Computed values

* rhombohedral ordered AlP0.8As0.2 (R3m), neutral aluminum-site vacancy (site 3 of 5), 70-atom cell: PBE average nearest-neighbor outward relaxation at the defect site 0.015 Å, largest displacement magnitude among host-lattice atoms 0.036 Å
* cubic ordered Al0.75Ga0.25P (P-43m), neutral phosphorus-site vacancy, 32-atom cell: PBE average nearest-neighbor outward relaxation at the defect site -0.174 Å, largest displacement magnitude among host-lattice atoms 0.223 Å
* monoclinic ordered Sn0.5Ge0.25Si0.25O2 (C2), neutral germanium-on-tin antisite defect, 24-atom cell: PBEsol average nearest-neighbor outward relaxation at the defect site -0.197 Å, largest displacement magnitude among host-lattice atoms 0.223 Å
* rhombohedral Ru1 Sc1 (R-3m), neutral ruthenium-site vacancy, under +2% of biaxial strain in the (111) plane, 32-atom cell: PBEsol average nearest-neighbor outward relaxation at the defect site 0.008 Å, largest displacement magnitude among host-lattice atoms 0.022 Å
* hexagonal B1 Sn1 Ti2 (P63/mmc), neutral boron-site vacancy, 32-atom cell: PBEsol average nearest-neighbor outward relaxation at the defect site 0.037 Å, largest displacement magnitude among host-lattice atoms 0.045 Å
* tetragonal Ga3 S4 Sb1 (I4/mmm), neutral sulfur-site vacancy (next to 5 Ga and 1 Sb), 32-atom cell: PBE average nearest-neighbor outward relaxation at the defect site -0.595 Å, largest displacement magnitude among host-lattice atoms 2.663 Å
* SnSi4C5 (I-4m2), neutral Sn vacancy, 50-atom cell: PBE average nearest-neighbor outward relaxation at the defect site -0.095 Å, largest displacement magnitude among host-lattice atoms 0.243 Å
* Ta2V3Mn (R-3m), neutral V vacancy, 24-atom cell: PBEsol (remark: doubtful: the result may have an error that comes from the set-up or the analysis) average nearest-neighbor outward relaxation at the defect site -0.098 Å
* cubic Mo1 Na2 O4 (Fd-3m), neutral sodium-site vacancy, 28-atom cell: r2SCAN average nearest-neighbor outward relaxation at the defect site 0.089 Å, largest displacement magnitude among host-lattice atoms 0.121 Å
* O3-KCrS2, neutral sulfur-site vacancy, 28-atom cell: PBE average nearest-neighbor outward relaxation at the defect site 0.157 Å, largest displacement magnitude among host-lattice atoms 0.157 Å
* MgH2 (Imma), neutral H vacancy (2-fold site), 72-atom cell: PBEsol average nearest-neighbor outward relaxation at the defect site -0.123 Å, largest displacement magnitude among host-lattice atoms 0.181 Å
* low cristobalite (SiO2), neutral oxygen-site vacancy, 24-atom cell: PBEsol average nearest-neighbor outward relaxation at the defect site -0.298 Å, largest displacement magnitude among host-lattice atoms 0.832 Å
* orthorhombic ordered In0.5Ga0.25Al0.25As (Pmm2), neutral indium-on-aluminum antisite defect, 32-atom cell: PBE average nearest-neighbor outward relaxation at the defect site 0.145 Å, largest displacement magnitude among host-lattice atoms 0.146 Å
* tetragonal Hf1 Nb2 O6 (P42/mnm), neutral hafnium-site vacancy, 36-atom cell: r2SCAN average nearest-neighbor outward relaxation at the defect site 0.145 Å, largest displacement magnitude among host-lattice atoms 0.410 Å
* GeC (P3m1), neutral C vacancy (site 3 of 5), 30-atom cell: PBEsol average nearest-neighbor outward relaxation at the defect site -0.073 Å, largest displacement magnitude among host-lattice atoms 0.079 Å
* hexagonal Al1 C1 Nb1 Ti1 (P-6m2), neutral carbon-on-aluminum antisite defect (next to 6 Al and 6 Ti), under +0.5% of biaxial strain in the (0001) plane, 32-atom cell: PBEsol average nearest-neighbor outward relaxation at the defect site -0.031 Å, largest displacement magnitude among host-lattice atoms 0.127 Å
* body-centered cubic W, neutral vacancy, 32-atom cell: PBE average nearest-neighbor outward relaxation at the defect site -0.026 Å, largest displacement magnitude among host-lattice atoms 0.026 Å
* rhombohedral ordered Si0.5Ge0.5 (R3m), neutral germanium-site vacancy (next to 1 Ge and 3 Si), under +2.4% of biaxial strain in the (0001) plane ({111} on the underlying cubic axes), 32-atom cell: PBEsol average nearest-neighbor outward relaxation at the defect site -0.144 Å, largest displacement magnitude among host-lattice atoms 0.231 Å
* InGa3Se3S (P3m1), neutral S vacancy, under +2% of biaxial strain in the (0001) plane (on the ordered crystal's own axes), 32-atom cell: PBE+D3(BJ) average nearest-neighbor outward relaxation at the defect site -0.073 Å, largest displacement magnitude among host-lattice atoms 0.080 Å
* hexagonal ordered W0.25Mo0.75Te2 (P-6m2), neutral tungsten-on-molybdenum antisite defect (site 1 of 2), 36-atom cell: rev-vdW-DF2 average nearest-neighbor outward relaxation at the defect site 0.004 Å, largest displacement magnitude among host-lattice atoms 0.004 Å
* ZB GaAs, neutral gallium-site vacancy, 32-atom cell: PBEsol average nearest-neighbor outward relaxation at the defect site -0.292 Å, largest displacement magnitude among host-lattice atoms 0.292 Å
* trigonal Al1 In1 N3 Sc1 (P3m1), neutral nitrogen-site vacancy (next to 3 In and 3 Sc), 24-atom cell: r2SCAN average nearest-neighbor outward relaxation at the defect site -0.001 Å, largest displacement magnitude among host-lattice atoms 0.055 Å
* rhombohedral Mn1 S1 (R-3m), neutral sulfur-site vacancy, 28-atom cell: PBEsol average nearest-neighbor outward relaxation at the defect site -0.237 Å, largest displacement magnitude among host-lattice atoms 0.644 Å
* Sb2Te3 (R-3m), neutral Sb vacancy, 35-atom cell: PBE+D3(BJ) average nearest-neighbor outward relaxation at the defect site -0.071 Å, largest displacement magnitude among host-lattice atoms 0.146 Å
* trigonal Hf1 Mo1 N3 Zr1 (P3m1), neutral zirconium-site vacancy (site 1 of 2), 48-atom cell: LDA average nearest-neighbor outward relaxation at the defect site 0.046 Å, largest displacement magnitude among host-lattice atoms 0.072 Å
* Mn2ZnTe3 (P-3m1), neutral Zn-on-Te antisite (next to 6 Mn), 24-atom cell: PBEsol average nearest-neighbor outward relaxation at the defect site -0.160 Å, largest displacement magnitude among host-lattice atoms 0.160 Å
* monoclinic Hf1 O8 Si3 (P2), neutral silicon-site vacancy (site 3 of 3), 24-atom cell: PBE average nearest-neighbor outward relaxation at the defect site 0.187 Å, largest displacement magnitude among host-lattice atoms 0.332 Å
* rhombohedral Fe1 O3 Sb1 (R3m), neutral oxygen-site vacancy, 30-atom cell: PBEsol average nearest-neighbor outward relaxation at the defect site 0.317 Å, largest displacement magnitude among host-lattice atoms 0.611 Å
* hexagonal ordered W0.5Mo0.5Si (P-6m2), neutral molybdenum-on-tungsten antisite defect, 36-atom cell: PBE average nearest-neighbor outward relaxation at the defect site -0.008 Å, largest displacement magnitude among host-lattice atoms 0.009 Å
* ZrSn2S4Se2 (P3m1), neutral S-on-Se antisite (next to 3 Sn), 36-atom cell: PBE+D3(BJ) average nearest-neighbor outward relaxation at the defect site -0.022 Å, largest displacement magnitude among host-lattice atoms 0.028 Å
* WMoSe4 (P-6m2), neutral Mo-on-Se antisite (next to 3 W), 24-atom cell: rVV10 average nearest-neighbor outward relaxation at the defect site -0.092 Å, largest displacement magnitude among host-lattice atoms 0.096 Å
* monoclinic Ge1 N4 Si2 (Pm), neutral nitrogen-site vacancy (site 1 of 8), 28-atom cell: PBEsol average nearest-neighbor outward relaxation at the defect site -0.104 Å, largest displacement magnitude among host-lattice atoms 0.293 Å